Computed values

Calculations on Ga₃Ni₂Mg₂ (C2/m) with DFT-r2SCAN yield a mean Bader charge (Mg) of 1.58 e, a mean Bader charge (Ni) of -1.15 e and a mean Bader charge (Ga) of -0.29 e.

With DFT-r2SCAN, we obtain for AlGa₃Ta₂ (C2/m) a mean Bader basin volume (Ta) of 18.5 Å³, a mean Bader basin volume (Ga) of 17.9 Å³ and a mean Bader basin volume (Al) of 11.7 Å³.

With DFT-r2SCAN, we obtain for Zr₂ScBa₃O₉ (P3̄m1) a net magnetic moment of 0.07 μB/atom.

Calculations on Rh₅CrSc₂B₂ (P4/mbm) with DFT-r2SCAN yield a nearest neighbours (Rh–B) of 2.16 Å, a nearest neighbours (Cr–Rh) of 2.64 Å and a nearest neighbours (Sc–B) of 2.64 Å.

With DFT-HSE06, we obtain for Cs₄PoSe (P4/mmm) a calculated least direct gap of 2.32 eV, a calculated band gap with spin-orbit coupling of 1.84 eV and a calculated least direct gap with spin-orbit coupling of 1.84 eV.

Calculations on Y₆SiSe₂S₃ (C2/m) with DFT-r2SCAN (remark: metallic, and in good metals electrons carry most of the heat) yield a bulk over shear modulus of 1.62, a longitudinal sound speed of 5.60 km/s, a transverse sound speed of 3.26 km/s, a mean sound speed of 3.62 km/s, a Debye temperature of 380 K and a minimum lattice thermal conductivity of 0.84 W/(m K).

With DFT-r2SCAN, we obtain for Ni₆Y₁₂Te (Im3̄) a formation energy of -0.40 eV/atom.

With DFT-r2SCAN, we obtain for In₅Ni₂Sc₄ (P2/m) a unscreened plasma energy of free electrons of 4.15 eV, a least unscreened plasma energy over polarisations of 2.91 eV, a lowest plasmon of 12.96 eV, a plasmonic quality −ε1/ε2 at 633 nm of 0.15, a sunlight absorbed by an opaque piece of 39 % and a daylight through a 10 nm film of 28 %.